DFT results

PdTe2 in Pa-3 / PBE (remark: doubtful) / calculated HOMO-LUMO energy gap ΔEHL: 0.086 eV
GeN8Si2Sn3 in C2, Si-site In (In_Si), 1 in 4 / PBE / calculated HOMO-LUMO energy gap ΔEHL: 0.000 eV